DFT results

H/Ge(111) at a coverage of one H on every top-layer Ge atom, etch step (*Ge)SiI3 + I2(g) → *GeI + SiI4(g) (I2 breaking the last Si-Ge back bond), computational cell spanning 1.25 nm² in the surface plane
functional: rev-vdW-DF2//r²SCAN+rVV10
remark: r2SCAN+rVV10 missed its lab check on barriers; a lower path may exist
ΔE‡ relative to the adsorbed reactants: 1.42 eV
transition-state energy relative to the separated reactants: 0.84 eV
transition-state energy relative to the adsorbed products: 2.40 eV
overall Ea (max. rise from any state to a later one, incl. desorption): 1.42 eV

bare TiN(100) surface, reaction Hthd → thd* + H* (by O-H scission, with the H going to the surface's N; Hthd = 2,2,6,6-tetramethyl-3,5-heptanedione (enol)), cell footprint 1.78 nm²
functional: rev-vdW-DF2//r²SCAN+rVV10
remark: r2SCAN+rVV10 missed its lab check on barriers; a structure isn't fully relaxed; the path was followed in a higher electronic state
transition-state energy relative to the adsorbed state: 0.82 eV
transition-state energy relative to the separated reactants: -0.99 eV